{"compound": "gas-phase conversion of Nb(CH₃O)₅ to Nb(CH₃O)₄I via protonolysis by HI with release of CH₃OH", "method": "ωB97X-D3(BJ)", "Nb-I distance (new bond in the first product) [Å]": 2.74, "Nb-I Mayer bond order (new bond in the first product)": 0.89, "Hirshfeld charge on the Nb in the first product [e]": 0.90, "H-O distance (new bond in the second product) [Å]": 0.96, "H-O Mayer bond order (new bond in the second product)": 0.98}
{"compound": "gas-phase conversion of Nb(CH₃)₃Cl₂ to Nb(CH₃)₂Cl₂I via protonolysis by HI with release of CH₄", "method": "ωB97X-D3(BJ)", "Nb-I distance (new bond in the first product) [Å]": 2.60, "Nb-I Mayer bond order (new bond in the first product)": 1.16, "Hirshfeld charge on the Nb in the first product [e]": 0.70, "H-C distance (new bond in the second product) [Å]": 1.10, "H-C Mayer bond order (new bond in the second product)": 1.00}